Calculated properties

Within r2SCAN+rVV10, the etch step (*O)3Si(OH) + H2O(g) + H2O(g) → (*O)2Si(OH)2 + *OH + H2O(g) (H2O breaking the Si-O back bond, with a second H2O as the proton's relay) on a-SiO2 (1.4 free OH nm⁻²) (initial d(Si-O) = 1.62, 1.64, 1.64, 1.66 Å at the reacting Si, 1.66 Å bond broken, cell area 1.45 nm²) (remark: one patch of a glass that a learned potential made; one site of one small amorphous model; the surface is metastable, as it has a lower form; so low a frequency is only rough) is found to have a transition-state imaginary frequency ν‡ (lower limit) of 149 cm⁻¹. Within r2SCAN with HSE06 band edges, arsenic in an interstitial position in hafnon (HfSiO4) (remark: a lower state may be missing; a further charge may be stable) is found to have a maximum stable charge state, q_max of 5 e. Within HSE06-D3(BJ)//r2SCAN+rVV10, the reaction Sb(CH3)3(g) → Sb(CH3)2* + CH3* (dissociative adsorption; Sb(CH3)2 goes to the Ge adatom and CH3 to the Ge rest atom) at an adatom and the nearest rest atom (bare Ge and bare Ge) on adatom-reconstructed clean Ge(111)-2×2 (1.66 nm² slab cell) (remark: not checked against measurements) is found to have an E_ads before reaction (negative = bound) of -1.19 eV and a reaction energy from separated reactants to product of -1.87 eV. Within DFT-r2SCAN, an In atom (bonded to 6 O; 3.68 Å from the defect) at an O vacancy with one H 4.3 Å away (charge -1; as H on metal; the missing O was bonded to 1 In and 2 Ga; the metals nearest to the vacant site are Ga at 1.6 Å, Ga at 1.7 Å, In at 1.8 Å, Ga at 2.7 Å and Ga at 4.2 Å) in a-InGaO (In:Ga = 1:1) (remark: not checked against measurements; a learned potential made the glass; metals trap two of the electrons, and in HSE06 such forms are almost never as stable as charge +1; without the cell's charged background, about 0.2 eV higher per unit of positive charge; with the core hole its sign may differ) is found to have an initial-state indium 1s core-electron binding energy minus its mean value in the film without defects of -0.10 eV and an In 1s binding energy shift in the initial-state approximation, relative to the same atom without the defect of -0.08 eV. Within DFT-PBEsol, an ordered alloy with Mg substituting for 1 of 8 Ga atoms in GaN (P63mc, No. 186) (B4 parent lattice, cell formula Ga7MgN8, cell symmetry P3m1, total charge 0, tensile axis [0001], uniaxial stress conditions) is found to have a true stress in tension at 14% strain of 31.4 GPa, a true stress in tension at 15% strain of 31.3 GPa, a true stress in tension at 15.6% strain of 30.5 GPa and a true stress in tension at 16.2% strain of 23.3 GPa. Within RPBE//r2SCAN+rVV10, the reaction Zr(NMe3)* + 4 F* → Zr vacancy + ZrF4(NMe3)(g) at a top Zr atom (originally bonded to 6 F) on β-ZrF4(100) (1.54 nm² cell) (remark: not checked against measurements) is found to have a desorption energy of the etching product of 0.56 eV. Within PBEsol ΔSCF on r2SCAN+rVV10 geometries, a C atom (bonded to 3 H and Al) of intact adsorbed AlMe2(OiPr) on uncovered (110) face of tungsten (coverage 0.88 × 10¹⁴ cm⁻²) (remark: its lab check passed, but had no case like this; at best metastable, as a reacted form is lower) is found to have a binding energy of the C 1s photoemission line (zero at the Fermi level, calibrated using one measured line) of 283.46 eV. the exit-channel complex of the gas-phase ligand exchange RhCl3 + Al(N(CH3)2)3 → Rh(N(CH3)2)Cl2 + Al(N(CH3)2)2Cl (singlet state) was studied in ωB97X-D3(BJ), where its Rh–N distance for the extra bond between the two reactants equals 2.03 Å, its MBO(Rh–N) for the additional bond between reactants 1 and 2 equals 0.58, its Cl–Al distance for the extra bond between the two reactants equals 2.24 Å, its MBO(Cl–Al) for the additional bond between reactants 1 and 2 equals 0.69 and its Hirshfeld group charge Q of the atoms originating from the first reactant equals -0.27 e. the gas-phase protolysis Mo(CH2CHCH2)4 + HCl → Mo(CH2CHCH2)3Cl + CH3CHCH2 was studied in r2SCAN-D4//ωB97X-D3(BJ) (remark: the same calculation in ωB97M-V missed its lab check on activation energies), where its relative enthalpy ΔH of the singlet TS in step 1 of 2 at 298 K (separated reactants as zero) equals 67.2 kJ/mol. Vacancy-assisted tin migration in tetragonal Nb4N3 (I4/mmm, No. 139) (substitutional on the Nb site, paired with a Nb vacancy, chemical potentials limited by the elemental phases or spontaneous vacancy formation, competing compounds neglected) was studied in optB86b-vdW on r2SCAN geometries (remark: the same calculation in r2SCAN missed its lab check; diffusion in real samples may be far faster), where its diffusion activation energy at the equilibrium vacancy concentration under Nb-rich conditions equals 4.93 eV and its diffusion activation energy at the equilibrium vacancy concentration under N-rich conditions equals 2.92 eV. The reaction NH2* + H* → NH3(g) (recombinative desorption) at two neighbouring top atoms (Ga-NH2 and Ga-H) on Al0.5Ga0.5N(0001) that is otherwise H-covered (H on three of every four top atoms, 1.02 nm² cell) was studied in rev-vdW-DF2//r2SCAN+rVV10 (remark: r2SCAN+rVV10 missed its lab check on barriers; one random arrangement of the alloy; the surface rearranged as it relaxed), where its activation energy measured from the first image of the path equals 1.70 eV, its reverse activation energy relative to the adsorbed products equals 0.51 eV and its overall ΔE‡ including the desorption step (greatest rise from any state to any that follows it) equals 3.04 eV. isolated Cs atom on free-standing monolayer octahedral (1T) PtSe2 with one Pt site vacant was studied in rev-vdW-DF2 on r2SCAN+rVV10 geometries (remark: not checked against measurements), where its permeation barrier through the sheet from the upper side, relative to the adsorption site where the atom lands equals 2.15 eV and its activation energy for passing through the sheet from below, starting from the landing site equals 2.42 eV.